Q: What does transition-state theory on HSE06-D3(BJ)//r2SCAN+rVV10 give for the reaction Si2H5* + H* → SiH2* + SiH4(g) (elimination from an adsorbed fragment; the group's SiH3 leaves with the other site's H) at neighbouring atoms of two dimers in one row (Si-Si2H5 and Si-H) on otherwise H-covered Si(001)-2×1 (2.36 nm² cell) (remark: not checked against measurements)?
A: The log10 of the rate coefficient for crossing the barrier, in s⁻¹, at 400 °C is -4.7, the log10 of the rate coefficient for crossing the barrier, in s⁻¹, at 600 °C is -0.4, the log10 of the rate coefficient for crossing the barrier, in s⁻¹, at 800 °C is 2.3 and the log10 of the rate coefficient for crossing the barrier, in s⁻¹, at 1000 °C is 4.1.